First-principles data

CsRbN3I (P4212) / DFT-PBEsol / polycrystalline shear wave velocity: 1.463 km s⁻¹ / Debye temperature from elastic constants: 160.4 K
MgAg2ZrSe4 (I-42m) / DFT-PBEsol / lowest optical phonon frequency at Γ (imaginary shown as negative): 19.16 1/cm